According to HSE, V₂LuYO₈ (I4̄) (remark: doubtful: it includes the strain energy of another functional's geometry) has a formation energy referenced to the I41/a phases of YVO₄ and LuVO₄ of 0.628 meV/atom.